First-principles data

| Crystal | System | Functional | Remark | log10 of the reaction rate per free site (s⁻¹) from the gas at 1 Torr and 25 °C | log10 of the reaction rate per free site (s⁻¹) from the gas at 1 Torr and 250 °C | log10 of the reaction rate per free site (s⁻¹) from the gas at 1 Torr and 600 °C | Base-10 logarithm of the forward rate constant in s⁻¹ at 25 °C, with the adsorbed state as the initial state |
|---|---|---|---|---|---|---|---|
| Si(111), with one H on each top Si atom | etch step (*Si)3SiH + HBr(g) → (*Si)2SiHBr + *SiH (HBr breaking the Si-Si back bond), 1.15 nm² cell | transition-state theory on rev-vdW-DF2//r2SCAN+rVV10 | r2SCAN+rVV10 missed its lab check on barriers | -19.4 | -9.7 | -4.4 | -12.1 |